Simulation summary

Compound	Symmetry	System	Functional	Remark	Isotropic part of the ¹³⁹La hyperfine tensor [MHz]	b(¹³⁹La) (A∥ = a_iso + 2b) [MHz]
hexagonal La2O3	P-3m1	Ge on La's site next to Si on La's site, charge +1, spin 1/2, about C1 symmetry, nucleus: La with 7 O at 2.33 to 2.76 Å, 3.44 Å from the atom with the most spin, mean of 2 alike	PBEsol on HSE06 geometries	this charge is never the stable one; the isotropic part lacks core polarization	22.7	2.49